First-principles data

r²SCAN gives KCr₂₇S₄₂ [P3̄] (remark: the magnetic order is undecided) a largest local moment of 2.77 Bohr magnetons, a magnetic polarization J of 0.47 T, an abs(P(E_F)) of 100 % and a magnetic energy difference ΔE = E_other − E_FM (lowest-energy other order) of -5 meV per magnetic atom.

r2SCAN+rVV10 predicts that MnTaW₆Se₁₆ [Amm2] has a largest local moment of 2.22 Bohr magnetons, a magnetic polarization J of 0.00 T and a magnetic energy difference ΔE = E_other − E_FM (lowest-energy other order) of -56 meV per magnetic atom.